DFT results

## ordered Mo₀.₇₅W₀.₂₅Se₃ (P4)
PBE+D3(BJ) results
remark: doubtful: the gap is so narrow that the bands may be inverted
hole effective mass (harmonic mean over directions): 0.552 mₑ

## Te₁₁Se(001) surface (C2), 5.9-Å-thick slab
LDA results
E_vac − E_CBM: 5.10 eV